Computed values

DFT-PBEsol gives hexagonal ScAlB$_{4}$ (P6/mmm, hexagonal) (wavelength: 555, thickness: 10) a red–green coordinate a* of -3, a b* (yellowness/blueness) of -12, a CIELAB chroma C*$_{ab}$ of 12, a flat-surface absorptance averaged over the solar spectrum of 49 %, a T$_{vis}$ (daylight, 10 nm thick film) of 54 % and a width of the photon-energy range with indefinite permittivity of 0.00 eV. DFT-r2SCAN predicts that orthorhombic HgTaS$_{2}$ (Aem2, orthorhombic) (wavelength: 1100, thickness: 10) has a red–green coordinate a* of 2, a b* (yellowness/blueness) of -5, a CIELAB chroma C*$_{ab}$ of 6, a flat-surface absorptance averaged over the solar spectrum of 62 %, a T$_{vis}$ (daylight, 10 nm thick film) of 68 % and a width of the photon-energy range with indefinite permittivity of 0.83 eV. DFT-PBEsol predicts that Zn8BN (P3m1) (wavelength: 532, thickness: 10) has a red–green coordinate a* of -2, a b* (yellowness/blueness) of -6, a CIELAB chroma C*$_{ab}$ of 6, a flat-surface absorptance averaged over the solar spectrum of 27 %, a T$_{vis}$ (daylight, 10 nm thick film) of 6 % and a width of the photon-energy range with indefinite permittivity of 0.62 eV. DFT-r2SCAN predicts that tetragonal Ta$_{2}$Nb (I4/mmm, tetragonal) (wavelength: 885, thickness: 10) has a red–green coordinate a* of 5, a b* (yellowness/blueness) of -4, a CIELAB chroma C*$_{ab}$ of 7, a flat-surface absorptance averaged over the solar spectrum of 32 %, a visible light transmittance of a 10 nm thick film of 36 % and a width of the photon-energy range with indefinite permittivity of 0.00 eV. DFT-r2SCAN gives Li2BaCu2Si2 (R-3m) (wavelength: 633, thickness: 10) a red–green coordinate a* of 3, a b* (yellowness/blueness) of 36, a CIELAB chroma C*$_{ab}$ of 36, a flat-surface absorptance averaged over the solar spectrum of 42 %, a T$_{vis}$ (daylight, 10 nm thick film) of 63 % and a width of the photon-energy range with indefinite permittivity of 0.15 eV. DFT-PBEsol predicts that cubic LiMg$_{2}$Au (Fm-3m, cubic) (wavelength: 633, thickness: 10) has a red–green coordinate a* of 25, a b* (yellowness/blueness) of 17, a CIELAB chroma C*$_{ab}$ of 30, a flat-surface absorptance averaged over the solar spectrum of 23 %, a T$_{vis}$ (daylight, 10 nm thick film) of 66 % and a width of the photon-energy range with indefinite permittivity of 0.00 eV. DFT-PBEsol predicts that trigonal LiBiSb$_{2}$ (P-3m1, trigonal) (wavelength: 350, thickness: 10) has a red–green coordinate a* of 0.00, a b* (yellowness/blueness) of 1, a CIELAB chroma C*$_{ab}$ of 1, a flat-surface absorptance averaged over the solar spectrum of 5 %, a T$_{vis}$ (daylight, 10 nm thick film) of 33 % and a width of the photon-energy range with indefinite permittivity of 0.00 eV. DFT-r2SCAN predicts that cubic SrBi (Pm-3m, cubic) (wavelength: 633, thickness: 10) has a red–green coordinate a* of 8, a b* (yellowness/blueness) of 46, a CIELAB chroma C*$_{ab}$ of 47, a flat-surface absorptance averaged over the solar spectrum of 34 %, a visible light transmittance of a 10 nm thick film of 74 % and a width of the photon-energy range with indefinite permittivity of 0.00 eV. DFT-PBEsol gives tetragonal Li$_{2}$Pt$_{2}$B (P4/mbm, tetragonal) (wavelength: 633, thickness: 10) a red–green coordinate a* of 0.00, a b* (yellowness/blueness) of -12, a CIELAB chroma C*$_{ab}$ of 12, a flat-surface absorptance averaged over the solar spectrum of 55 %, a T$_{vis}$ (daylight, 10 nm thick film) of 44 % and a width of the photon-energy range with indefinite permittivity of 0.48 eV. DFT-r2SCAN predicts that orthorhombic SeIBr$_{2}$ (Imm2, orthorhombic) (wavelength: 633, thickness: 10) has a red–green coordinate a* of -1, a b* (yellowness/blueness) of 4, a CIELAB chroma C*$_{ab}$ of 4, a flat-surface absorptance averaged over the solar spectrum of 50 %, a T$_{vis}$ (daylight, 10 nm thick film) of 32 % and a width of the photon-energy range with indefinite permittivity of 2.94 eV. DFT-PBEsol gives Li2CuSi (F-43m) (wavelength: 532, thickness: 10) a red–green coordinate a* of 46, a b* (yellowness/blueness) of 33, a CIELAB chroma C*$_{ab}$ of 57, a flat-surface absorptance averaged over the solar spectrum of 28 %, a T$_{vis}$ (daylight, 10 nm thick film) of 88 % and a width of the photon-energy range with indefinite permittivity of 0.00 eV. DFT-PBEsol predicts that MgP (Fm-3m) (wavelength: 532, thickness: 10) has a red–green coordinate a* of -6, a b* (yellowness/blueness) of 70, a CIELAB chroma C*$_{ab}$ of 71, a flat-surface absorptance averaged over the solar spectrum of 30 %, a T$_{vis}$ (daylight, 10 nm thick film) of 75 % and a width of the photon-energy range with indefinite permittivity of 0.00 eV. DFT-PBEsol predicts that tetragonal Ba$_{2}$Sr$_{2}$Hg (I4/mmm, tetragonal) (wavelength: 555, thickness: 10) has a red–green coordinate a* of 3, a b* (yellowness/blueness) of -1, a CIELAB chroma C*$_{ab}$ of 4, a flat-surface absorptance averaged over the solar spectrum of 37 %, a T$_{vis}$ (daylight, 10 nm thick film) of 46 % and a width of the photon-energy range with indefinite permittivity of 0.00 eV. DFT-r2SCAN gives tetragonal K$_{2}$Pd$_{2}$In (P4/nmm, tetragonal) (wavelength: 633, thickness: 10) a red–green coordinate a* of 7, a b* (yellowness/blueness) of 10, a CIELAB chroma C*$_{ab}$ of 12, a flat-surface absorptance averaged over the solar spectrum of 34 %, a T$_{vis}$ (daylight, 10 nm thick film) of 70 % and a width of the photon-energy range with indefinite permittivity of 0.00 eV. r²SCAN+rVV10 gives trigonal InNb$_{6}$S$_{8}$ (P-3, trigonal) (wavelength: 633, thickness: 10) a red–green coordinate a* of -5, a b* (yellowness/blueness) of 4, a CIELAB chroma C*$_{ab}$ of 6, a flat-surface absorptance averaged over the solar spectrum of 55 %, a T$_{vis}$ (daylight, 10 nm thick film) of 26 % and a width of the photon-energy range with indefinite permittivity of 0.51 eV. r²SCAN+rVV10 gives Na8PdBi7Sb2 (Pm) (wavelength: 633, thickness: 10) a red–green coordinate a* of 1, a b* (yellowness/blueness) of 2, a CIELAB chroma C*$_{ab}$ of 2, a flat-surface absorptance averaged over the solar spectrum of 32 %, a T$_{vis}$ (daylight, 10 nm thick film) of 60 % and a width of the photon-energy range with indefinite permittivity of 1.70 eV. DFT-r2SCAN gives cubic SrLaCu$_{2}$O$_{6}$ (Fm-3m, cubic) (wavelength: 633, thickness: 10) a red–green coordinate a* of 0.00, a b* (yellowness/blueness) of -1, a CIELAB chroma C*$_{ab}$ of 1, a flat-surface absorptance averaged over the solar spectrum of 39 %, a T$_{vis}$ (daylight, 10 nm thick film) of 50 % and a width of the photon-energy range with indefinite permittivity of 0.00 eV. DFT-PBEsol gives cubic KMoO$_{3}$ (Pm-3m, cubic) (wavelength: 633, thickness: 10) a red–green coordinate a* of 70, a b* (yellowness/blueness) of -3, a CIELAB chroma C*$_{ab}$ of 70, a flat-surface absorptance averaged over the solar spectrum of 38 %, a T$_{vis}$ (daylight, 10 nm thick film) of 97 % and a width of the photon-energy range with indefinite permittivity of 0.00 eV. DFT-PBEsol predicts that rhombohedral Na$_{2}$AlO$_{2}$ (R-3m, rhombohedral) (wavelength: 633, thickness: 10) has a red–green coordinate a* of -12, a b* (yellowness/blueness) of 35, a CIELAB chroma C*$_{ab}$ of 37, a flat-surface absorptance averaged over the solar spectrum of 41 %, a T$_{vis}$ (daylight, 10 nm thick film) of 99 % and a width of the photon-energy range with indefinite permittivity of 2.34 eV. DFT-PBEsol predicts that orthorhombic NaHg (Pmma, orthorhombic) (wavelength: 800, thickness: 10) has a red–green coordinate a* of 9, a b* (yellowness/blueness) of -14, a CIELAB chroma C*$_{ab}$ of 17, a flat-surface absorptance averaged over the solar spectrum of 29 %, a T$_{vis}$ (daylight, 10 nm thick film) of 44 % and a width of the photon-energy range with indefinite permittivity of 0.05 eV. DFT-PBEsol gives cubic LiCuSb (F-43m, cubic) (wavelength: 555, thickness: 10) a red–green coordinate a* of 19, a b* (yellowness/blueness) of 67, a CIELAB chroma C*$_{ab}$ of 70, a flat-surface absorptance averaged over the solar spectrum of 29 %, a T$_{vis}$ (daylight, 10 nm thick film) of 85 % and a width of the photon-energy range with indefinite permittivity of 0.00 eV. DFT-PBEsol predicts that half-Heusler MgPdSb (F-43m) (wavelength: 633, thickness: 10) has a red–green coordinate a* of 4, a b* (yellowness/blueness) of -28, a CIELAB chroma C*$_{ab}$ of 29, a flat-surface absorptance averaged over the solar spectrum of 39 %, a T$_{vis}$ (daylight, 10 nm thick film) of 72 % and a width of the photon-energy range with indefinite permittivity of 0.00 eV. DFT-PBEsol gives cubic Pd$_{4}$Al$_{5}$Si$_{3}$ (P-43m, cubic) (wavelength: 585, thickness: 10) a red–green coordinate a* of 26, a b* (yellowness/blueness) of -16, a CIELAB chroma C*$_{ab}$ of 31, a flat-surface absorptance averaged over the solar spectrum of 30 %, a T$_{vis}$ (daylight, 10 nm thick film) of 56 % and a width of the photon-energy range with indefinite permittivity of 0.00 eV. DFT-r2SCAN gives cubic YbNiH$_{3}$ (Pm-3m, cubic) (wavelength: 633, thickness: 10) a red–green coordinate a* of -6, a b* (yellowness/blueness) of -8, a CIELAB chroma C*$_{ab}$ of 10, a flat-surface absorptance averaged over the solar spectrum of 47 %, a T$_{vis}$ (daylight, 10 nm thick film) of 52 % and a width of the photon-energy range with indefinite permittivity of 0.00 eV. DFT-PBEsol predicts that cubic MgPd$_{2}$Sn (Fm-3m, cubic) (wavelength: 633, thickness: 10) has a red–green coordinate a* of 32, a b* (yellowness/blueness) of -18, a CIELAB chroma C*$_{ab}$ of 37, a flat-surface absorptance averaged over the solar spectrum of 32 %, a T$_{vis}$ (daylight, 10 nm thick film) of 67 % and a width of the photon-energy range with indefinite permittivity of 0.00 eV. DFT-PBEsol predicts that tetragonal K$_{3}$Tl$_{5}$Cu$_{12}$Te$_{16}$ (P4/mmm, tetragonal) (wavelength: 555, thickness: 200) has a red–green coordinate a* of -7, a b* (yellowness/blueness) of -8, a CIELAB chroma C*$_{ab}$ of 10, a flat-surface absorptance averaged over the solar spectrum of 53 %, a T$_{vis}$ (daylight, 200 nm thick film) of 1 % and a width of the photon-energy range with indefinite permittivity of 0.69 eV. DFT-PBEsol predicts that hexagonal cupric sulfide (P-6m2, hexagonal) (wavelength: 633, thickness: 200) has a red–green coordinate a* of -12, a b* (yellowness/blueness) of -6, a CIELAB chroma C*$_{ab}$ of 13, a flat-surface absorptance averaged over the solar spectrum of 60 %, a T$_{vis}$ (daylight, 200 nm thick film) of 2 % and a width of the photon-energy range with indefinite permittivity of 0.83 eV. DFT-PBEsol predicts that tetragonal KAg$_{2}$Sn$_{2}$ (I4/mmm, tetragonal) (wavelength: 633, thickness: 10) has a red–green coordinate a* of 2, a b* (yellowness/blueness) of -12, a CIELAB chroma C*$_{ab}$ of 12, a flat-surface absorptance averaged over the solar spectrum of 42 %, a T$_{vis}$ (daylight, 10 nm thick film) of 29 % and a width of the photon-energy range with indefinite permittivity of 0.16 eV. DFT-PBEsol predicts that ScHfN2 (R-3m) (wavelength: 633, thickness: 10) has a red–green coordinate a* of 33, a b* (yellowness/blueness) of 58, a CIELAB chroma C*$_{ab}$ of 67, a flat-surface absorptance averaged over the solar spectrum of 29 %, a T$_{vis}$ (daylight, 10 nm thick film) of 91 % and a width of the photon-energy range with indefinite permittivity of 0.00 eV. DFT-PBEsol predicts that Li2PtSb (F-43m) (wavelength: 633, thickness: 10) has a red–green coordinate a* of 7, a b* (yellowness/blueness) of -18, a CIELAB chroma C*$_{ab}$ of 20, a flat-surface absorptance averaged over the solar spectrum of 41 %, a T$_{vis}$ (daylight, 10 nm thick film) of 70 % and a width of the photon-energy range with indefinite permittivity of 0.00 eV. DFT-r2SCAN gives SrTl (Pm-3m) (wavelength: 633, thickness: 10) a red–green coordinate a* of 11, a b* (yellowness/blueness) of 2, a CIELAB chroma C*$_{ab}$ of 11, a flat-surface absorptance averaged over the solar spectrum of 31 %, a visible light transmittance of a 10 nm thick film of 44 % and a width of the photon-energy range with indefinite permittivity of 0.00 eV. DFT-r2SCAN predicts that cubic BaTaO$_{3}$ (Pm-3m, cubic) (wavelength: 496, thickness: 200) has a red–green coordinate a* of 4, a b* (yellowness/blueness) of 49, a CIELAB chroma C*$_{ab}$ of 49, a flat-surface absorptance averaged over the solar spectrum of 39 %, a T$_{vis}$ (daylight, 200 nm thick film) of 4 % and a width of the photon-energy range with indefinite permittivity of 0.00 eV.